[rev-vdW-DF2//r2SCAN+rVV10] reconstructed, F-bearing fluorinated wurtzite ZnO(101̄0) after substitution of F for O (4.5 O sites per nm², 2 F per site), reaction O(surface) + 2 HF(g) → 2 F(surface) + H2O(g), A = 1.34 nm² per surface cell (remark: not checked against measurements; a rebuilt layer, which a real surface needn't reach): average reaction energy from zero to this coverage = -1.07 eV, mean reaction energy between 3.0 nm⁻² and this coverage = -0.85 eV
[r2SCAN+rVV10] rearranged form of fluorinated rutile TiO2(110), with terminal F and bridging F, after replacing 1.7 O per nm² by 2 F each, reaction O(surface) + F2(g) → 2 F(surface) + 1/2 O2(g), A = 1.15 nm² per surface cell (remark: not checked against measurements; a rebuilt layer, which a real surface needn't reach; sensitive to the slab's thickness): average reaction energy from zero to this coverage = -4.26 eV
[RPBE//r2SCAN+rVV10] initially bare W(110), after adsorbing 7.1 F per nm², reaction 1/2 F2(g) → F(surface), 0.85 nm² cell (remark: r2SCAN+rVV10 missed its lab check): average reaction energy from zero to this coverage = -3.55 eV, mean reaction energy between 4.7 nm⁻² and this coverage = -3.65 eV
[RPBE//r2SCAN+rVV10] AlN(0001) surface with 3/4 ML NH₂ and 1/4 ML NH₃ atop Al, after substitution of F for 6.0 NH₂ per nm², reaction NH2(surface) + 1/2 F2(g) → F(surface) + 1/2 N2(g) + H2(g), A = 1.00 nm² per surface cell (remark: not checked against measurements; the polar slab has an unscreened field): average reaction energy from zero to this coverage = -3.64 eV
[r2SCAN+rVV10] Cu(110) surface carrying 2.8 adsorbed sulfur atoms per nm², with no termination before adsorption, reaction 1/2 S2(g) → S(surface), A = 0.72 nm² per surface cell (remark: this method missed its lab check): average reaction energy from zero to this coverage = -2.79 eV, mean reaction energy between 1.4 nm⁻² and this coverage = -2.81 eV
[rev-vdW-DF2//r2SCAN+rVV10] initially bare β-Si3N4(10-10), after adsorbing 4.5 Cl per nm², reaction HCl(g) → Cl(surface) + 1/2 H2(g), 1.32 nm² cell (remark: not checked against measurements; a rebuilt layer, which a real surface needn't reach): average reaction energy from zero to this coverage = -1.63 eV
[rev-vdW-DF2//r2SCAN+rVV10] structurally rearranged, initially clean (001) face of monoclinic HfO₂ with 0.9 oxygen atoms per square nanometer each replaced by 2 Br, reaction O(surface) + Br2(g) → 2 Br(surface) + 1/2 O2(g), A = 1.05 nm² per surface cell (remark: not checked against measurements): average reaction energy from zero to this coverage = -1.20 eV
[rev-vdW-DF2//r2SCAN+rVV10] initially bare Pt(110), after adsorbing 4.6 Cl per nm², reaction 1/2 Cl2(g) → Cl(surface), 0.87 nm² cell (remark: r2SCAN+rVV10 missed its lab check; its electronic state is in doubt; r2SCAN+rVV10's magnetism here may be an artefact): average reaction energy from zero to this coverage = -1.99 eV, mean reaction energy between 2.3 nm⁻² and this coverage = -1.98 eV
[rev-vdW-DF2//r2SCAN+rVV10] initially bare Mo(100), after adsorbing 7.6 F per nm², reaction F(g) → F(surface), 0.79 nm² cell (remark: r2SCAN+rVV10 missed its lab check; r2SCAN+rVV10's magnetism here may be an artefact): average reaction energy from zero to this coverage = -5.51 eV
[r2SCAN+rVV10] GaN (101̄0) surface, bare before adsorption, with 18.3 × 10¹⁴ F atoms/cm² adsorbed, reaction F(g) → F(surface), A = 0.99 nm² per surface cell (remark: not checked against measurements; a rebuilt layer, which a real surface needn't reach): average reaction energy from zero to this coverage = -4.19 eV
[rev-vdW-DF2//r2SCAN+rVV10] initially bare Si0.5Ge0.5(100), with buckled dimers (p(2×2)), after adsorbing 3.3 F per nm², reaction F(g) → F(surface), 1.23 nm² cell (remark: r2SCAN+rVV10 missed its lab check on metals; one random arrangement of the alloy): average reaction energy from zero to this coverage = -5.57 eV
[HSE06//r2SCAN+rVV10] initially bare amorphous InGaZnO4, after replacing 6.0 O per nm² by 2 F each, reaction O(surface) + 2 HF(g) → 2 F(surface) + H2O(g), 1.16 nm² cell (remark: not checked against measurements; one patch of a glass that a learned potential made): average reaction energy from zero to this coverage = -1.58 eV, mean reaction energy between 3.4 nm⁻² and this coverage = -1.34 eV
[rev-vdW-DF2//r2SCAN+rVV10] Ir(111) surface carrying 7.9 adsorbed iodine atoms per nm², with no termination before adsorption, reaction 1/2 I2(g) → I(surface), A = 0.76 nm² per surface cell (remark: r2SCAN+rVV10 missed its lab check): average reaction energy from zero to this coverage = -1.29 eV, mean reaction energy between 5.2 nm⁻² and this coverage = -0.21 eV
[rev-vdW-DF2//r2SCAN+rVV10] initially bare Ag(100), after adsorbing 6.0 Br per nm², reaction HBr(g) → Br(surface) + 1/2 H2(g), 1.33 nm² cell (remark: r2SCAN+rVV10 missed its lab check): average reaction energy from zero to this coverage = -1.25 eV
[HSE06//r2SCAN+rVV10] silicon (100)-(2×1) with a single hydrogen on each dimer atom, after 3.4 H per nm² are replaced by fluorine, reaction H(surface) + HF(g) → F(surface) + H2(g), A = 1.18 nm² per surface cell (remark: r2SCAN+rVV10 missed its lab check on metals): average reaction energy from zero to this coverage = -0.82 eV, mean reaction energy between 1.7 nm⁻² and this coverage = -0.81 eV
[RPBE//r2SCAN+rVV10] InP (110) surface, bare before adsorption, with 1.4 × 10¹⁴ F atoms/cm² adsorbed, reaction HF(g) → F(surface) + 1/2 H2(g), A = 1.47 nm² per surface cell (remark: r2SCAN+rVV10 missed its lab check on metals): average reaction energy from zero to this coverage = -0.10 eV